Simulation summary

[mBEEF] MgScIrNi [F-43m, no. 216]: volume = 15.1 Å³ per atom